Calculated properties

a free-standing (111) film of 2 cation layers cut from polar orthorhombic (Pca21) Hf0.5Zr0.5O2, polar axis c, Hf and Zr in alternate planes, with 1 × (OH⁻ added on the positive face and H⁺ added on the negative face) per 45 Å² cell / r2SCAN+rVV10 (remark: not checked against measurements) / surface stress f along the 7.14 Å cell axis (f > 0 for tension) 5.08 N/m / surface stress τ transverse to the 7.14 Å unit-cell edge (τ > 0 tensile) 2.88 N/m / surface shear stress magnitude along the 7.14 Å cell vector 0.14 N/m